Calculated properties

According to r2SCAN, BiGaCl6 (space group R-3) (on the lattice of BiAlCl6) has an elastic constant C33 of 64.25 GPa, an elastic constant C44 of 28.64 GPa, a Poisson's ratio (Hill average) of 0.260, a longitudinal speed of sound in a polycrystal of 3.810 km/s, a transverse speed of sound in a polycrystal of 2.169 km/s and an elastic Debye temperature of 247.2 K.
According to HSE06@PBE, the indium tungsten oxide In<sub>6</sub>WO<sub>12</sub> (space group R-3) has a computed band gap of 3.6 eV.